First-principles data

crystal  symmetry  case  functional  remark  isotropic hyperfine parameter a for zirconium-91 [MHz]
monoclinic zirconium dioxide  P21/c  complex formed by Zr-site Ca and O-site Cl, charge -2, spin 1/2, on the O site with 3 Zr at a mean 2.09 Å, about C1 symmetry, nucleus: Zr with 6 O at 2.05 to 2.29 Å and 1 Cl at 2.47 Å, with the most spin  HSE06  hardly checked against measurements for such a metal; much of the isotropic part may be the PAW potential's error; the isotropic part is numerically unsure by about 3 MHz; the orbital term is left out, and may be large; the isotropic part lacks core polarization  55.7